| Crystal | Space group | System | Method | Remark | Result |
|---|---|---|---|---|---|
| ordered Ga₀.₅Al₀.₅N | P4̄m2, #115 | (001) plane strained biaxially by +1.6% | DFT-LDA | - | theoretical band gap 2.82 eV |
| δ-Al₃Ni₂ | - | -3% [112̄0] uniaxial strain, lateral dimensions fixed | MACE-MPA-0 (machine-learned potential) | - | lowest optical-branch frequency at the BZ center (negative for an imaginary mode) 188.8 cm-1 |
| AgAl2S3I | Cm | - | DFT (PBEsol) | - | volume per atom 23.7 A^3/atom |
| GaAl₃AsP₂Sb | Amm2, #38 | - | LAK | doubtful: the cell isn't fully relaxed | theoretical band gap 0.81 eV |